Task: estimate the r2SCAN result for a neutral Mg vacancy defect (next to 2 Cu and 10 Mg) in hexagonal Mg₁₄CuAl (P6̄m2) (48-atom cell).
Answer: density of states within about 0.4 eV of the Fermi level 0.329 states/eV per atom

Task: estimate the PBEsol result for a neutral N vacancy defect in orthorhombic In₃GaN₂As₂ (Cmm2) (32-atom cell).
Answer: density of states within about 0.4 eV of the Fermi level 0.211 states/eV per atom

Q: What does rev-vdW-DF2 give for Sr2AgCu3P4 (P-4m2)?
A: The density of states within about 0.4 eV of the Fermi level is 0.349 states/eV per atom.

Q: What does r²SCAN+rVV10 give for Mo-site Ta (site 3 of 3) in orthorhombic Mo₃Rh₅ (Amm2) (1 in 12)?
A: The density of states within about 0.4 eV of the Fermi level is 0.760 states/eV per atom.

Q: What does PBEsol give for orthorhombic Mo₂Ir₅Pt (Amm2)?
A: The density of states within about 0.4 eV of the Fermi level is 0.762 states/eV per atom and the energy of mixing from MoIr3 and MoPt3 in the P63/mmc structure is 28.60 meV/atom.

Task: estimate the PBEsol result for tetragonal RhCo₄Ga₅ (P4/mmm).
Answer: density of states within about 0.4 eV of the Fermi level 0.539 states/eV per atom, spin polarisation near the Fermi level 7.47 % and largest spin moment on one atom 0.217 μB

Q: What does r2SCAN give for orthorhombic Fe₃PtNi₄ (Cmmm)?
A: The density of states within about 0.4 eV of the Fermi level is 0.552 states/eV per atom, the spin polarisation near the Fermi level is -49.64 %, the shear modulus (Hill average) is 95.10 GPa, the Young's modulus (Hill average) is 248.0 GPa, the largest spin moment on one atom is 3.150 μB and the Poisson's ratio (Hill average) is 0.304.

Task: estimate the PBEsol result for Si-site Ge in cubic Sc₄Si₃ (I4̄3d) (1 in 12).
Answer: density of states within about 0.4 eV of the Fermi level 0.519 states/eV per atom